When Na2Sc2As2O [I4/mmm] is calculated with r2SCAN, the lattice parameter a is 4.297 Å, the unit cell dimension c is 15.12 Å, the crystal density is 3.589 g cm⁻³, the average nearest-neighbor distance is 2.509 Å, the shortest Sc–X distance (X in the first shell) is 2.148 Å and the maximum distance from Sc to its first-shell neighbors is 2.148 Å. When CaLiBN₂ [I4̄m2] is calculated with AM05+U, the me* is 0.55 m_0. We ran HSE06 on In₆Mg₂SrBa [C222] (-4.5% biaxial strain in (001), no Poisson relaxation) and found that its calculated band gap is 0.00 eV. When double perovskite BiCuCs₂Cl₆ is calculated with HSE06, the mean atomic volume is 29.6 A^3/atom.